In4Se3S [P3m1] by DFT (LDA) (remark: doubtful: the gap is so narrow that the bands may be inverted) -> harmonic average of the effective mass of holes over crystal directions 0.089 mₑ